CrPd9Cu2 (P4/mmm, tetragonal) by r²SCAN => nearest neighbours (Pd–Cu) 2.71 Å, nearest neighbours (Pd–Pd) 2.72 Å, nearest neighbours (Cr–Pd) 2.73 Å
BaAl2Si2O8 (C2/c) by r²SCAN => nearest neighbours (Si–O) 1.61 Å, nearest neighbours (Al–O) 1.73 Å, nearest neighbours (Ba–O) 2.65 Å